DFT results

wurtzite aluminum nitride, Al-site Ta (TaAl), charge -1, spin 3/2, about Cs symmetry, nucleus: Al with 4 N at 1.85 to 1.91 Å, 5.25 Å from the atom with the most spin
functional: r2SCAN on HSE06 geometries
remark: sensitive to the k-mesh; the sign means little, as η is near 1
²⁷Al C_Q: 2.67 MHz